Cr-W compound CrW₃ (Fm-3m) by DFT (PBE) -> DOS within ~0.4 eV of EF 0.573 states/eV per atom, Voigt–Reuss–Hill shear modulus 136.4 GPa, Young's modulus E in the Hill approximation 353.3 GPa, Γ-point frequency of the computational cell's topmost phonon branch 246.8 cm⁻¹, orientationally averaged unscreened plasma frequency 5.579 eV, orientation-averaged ρλ product 9.109 10⁻¹⁶ Ω m²